monoclinic LiPSe$_2$ (Cc, no. 9) by DFT-PBE → ⟨d⟩ from the P site to its 3 NNs 2.327 angstrom
Tl6PSbO6 (Cm) by DFT-PBE → ⟨d⟩ from the P site to its 3 NNs 1.609 angstrom
monoclinic SiGe$_2$P$_4$ (P2$_1$/m, no. 11) by DFT-PBEsol → ⟨d⟩ from the P site to its 3 NNs 2.320 angstrom
SiGe5P8 (Pm) by DFT-PBEsol → ⟨d⟩ from the P site to its 3 NNs 2.340 angstrom